formula  space group  method  relative permittivity ε<sub>r</sub> (electronic contribution, averaged over directions)  zero-frequency electronic refractive index (directional average)
Ag<sub>2</sub>Na<sub>4</sub>I<sub>5</sub>Cl  C2/m, No. 12  PBEsol  4.306  2.075